Computed values

BaMg2Bi2 [P-3m1], +1.5% biaxial strain in the (0001) plane by DFT (PBE) -> lowest optical phonon at the zone centre (negative if imaginary) 47.88 cm⁻¹
ZrO2 [#137], uniaxial ε_[110] = +1%, ε⊥ = 0 by PET-OMat-S (machine-learned potential) -> lowest optical phonon at the zone centre (negative if imaginary) 79.33 cm⁻¹
W5Ge3Si7 [#42] by PET-MAD-S 1.6 (machine-learned potential) -> lowest optical phonon at the zone centre (negative if imaginary) 95.20 cm⁻¹
GeSe, 2D sheet by PET-OMat-S (machine-learned potential) -> lowest optical phonon at the zone centre (negative if imaginary) 68.57 cm⁻¹
Ga3P2As [#44] by DFT (PBEsol) -> lowest optical phonon at the zone centre (negative if imaginary) 84.61 cm⁻¹
Ni5Mg4Ga [P4/m] by PET-OMat-S (machine-learned potential) -> lowest optical phonon at the zone centre (negative if imaginary) 87.35 cm⁻¹
1T-NbSe2 [#164] by DFT-LDA -> lowest optical phonon at the zone centre (negative if imaginary) 153.7 cm⁻¹
WMoS2Se2, 2D sheet, uniaxial Δa/a0 = +3.2%, with a the shortest lattice vector by PET-MAD-S 1.6+D3(BJ) (machine-learned potential) -> lowest optical phonon at the zone centre (negative if imaginary) 117.1 cm⁻¹